Calculated properties

Au8Mg (I4/mmm, tetragonal)
functional: EAM (force field)
remark: without LO-TO splitting
ω_max(Γ): 289 cm-1

Cd6S2Se3Te (Pm, monoclinic)
functional: Stillinger-Weber (force field)
remark: without LO-TO splitting
ω_max(Γ): 360 cm-1